First-principles data

Cd3Al2P4 [C2/c] | r2SCAN | hole mass (harmonic mean over directions): 0.293 m_e | shear modulus (Hill average): 28.54 GPa | Young's modulus (Hill average): 72.11 GPa | Poisson's ratio (Hill average): 0.264 | longitudinal speed of sound in a polycrystal: 4.535 km/s
Ga2 Te5 [I4/m], +3% uniaxial strain along [100] | mBJ (remark: doubtful) | hole mass (harmonic mean over directions): 0.531 m_e
Al2 F8 Hf1 [C2/m] | TM | hole mass (harmonic mean over directions): 1.946 m_e
C4H4I2HgN2 [C2/c] | HSE06+D3(BJ) (remark: doubtful) | hole mass (harmonic mean over directions): 0.815 m_e
Ba1 Ca2 O9 Sc4 [R-3m] | PBEsol | hole mass (harmonic mean over directions): 1.340 m_e
zinc-blende GaN [F-43m] | r2SCAN | hole mass (harmonic mean over directions): 0.377 m_e; vs experiment: GaN (zincblende, wurtzite): hole mass 0.6 m_e (300 K)
C4H12F4O2Se2Sn2 [P-1], at 2 GPa | r2SCAN+D3(BJ) | hole mass (harmonic mean over directions): 1.893 m_e
Cl5 Mn1 Tl3 [I4/mcm] | r2SCAN (remark: doubtful) | hole mass (harmonic mean over directions): 1.698 m_e
Br1 H3 Li1 N1 [P21] | rSCAN (remark: doubtful) | hole mass (harmonic mean over directions): 1.844 m_e
cubic double perovskite Sr2AlTaO6, +1% biaxial strain in the (110) plane | vdW-DF3-opt2 | hole mass (harmonic mean over directions): 1.153 m_e
Ba2 Ga1 In1 O5 [Cm] | LDA | hole mass (harmonic mean over directions): 3.284 m_e
Ga2Se2Te [I41md], -0.5% biaxial strain in the (100) plane | MS-PBEl | hole mass (harmonic mean over directions): 0.550 m_e | energy relative to the unstrained cell: 0.625 meV/atom | mean in-plane stress, positive in tension: -0.245 GPa
As2 Ga1 In1 O1 Rb2 [Cm] | GLLB-SC (remark: doubtful) | hole mass (harmonic mean over directions): 0.436 m_e
H2 Hf1 Se2 [C2/m] | r2SCAN (remark: doubtful) | hole mass (harmonic mean over directions): 0.295 m_e
C2H3P [Cmc21], on the lattice of C2H3As | r2SCAN+D3(BJ) | hole mass (harmonic mean over directions): 2.408 m_e
Ga2 Mg1 S2 Se2 [C2] | mTASK (remark: doubtful) | hole mass (harmonic mean over directions): 0.752 m_e
N4 Nb3 Ta1 [Cm] | revTPSS | hole mass (harmonic mean over directions): 0.172 m_e
Au1 La1 O2 [Pnnm], +1% biaxial strain in the (010) plane | optB88-vdW (remark: doubtful) | hole mass (harmonic mean over directions): 1.046 m_e
Cd1 Cs2 O4 Ti1 [I-4] | PBEsol (remark: doubtful) | hole mass (harmonic mean over directions): 2.536 m_e
F1 H3 Si1 [P21/c], +0.75% shear strain between [001] and [010] | LDA (remark: doubtful) | hole mass (harmonic mean over directions): 2.385 m_e
Br6 I1 Tl1 [P-1] | MGGAC (remark: doubtful) | hole mass (harmonic mean over directions): 1.238 m_e
B8P6SbAs [Amm2], -2.4% uniaxial strain along [001] | PBEsol | hole mass (harmonic mean over directions): 0.374 m_e | energy relative to the unstrained cell: 6.297 meV/atom | uniaxial stress, positive in tension: -6.585 GPa
Cd1 H3 I3 S1 [P1] | r2SCAN+D3(BJ) (remark: doubtful) | hole mass (harmonic mean over directions): 0.820 m_e
C24H14N2O2Te2 [P21/c] | HSEsol (remark: doubtful) | hole mass (harmonic mean over directions): 4.279 m_e